{"formula": "CdPb4Te5", "sg": "I4/mmm", "xc": "PET-OMat-S (machine-learned potential)", "frequency of the lowest Γ-point optical mode (negative values denote imaginary frequencies) [1/cm]": -49.37}
{"formula": "GaInSe2", "sg": "C2/c", "xc": "DFT-PBEsol", "frequency of the lowest Γ-point optical mode (negative values denote imaginary frequencies) [1/cm]": -35.00}
{"formula": "CrB-type BMo", "case": "(010) biaxial strain, ε = -0.5%", "xc": "DFT-PBEsol", "frequency of the lowest Γ-point optical mode (negative values denote imaginary frequencies) [1/cm]": 206.2}
{"formula": "Mo3Rh", "sg": "Fm-3m", "xc": "DFT-HSE06", "frequency of the lowest Γ-point optical mode (negative values denote imaginary frequencies) [1/cm]": -199.0}